DFT results

We ran r²SCAN+rVV10 on the RbAuTe$_{2}$(100) surface (#127) and found that its ionization potential is 5.18 eV.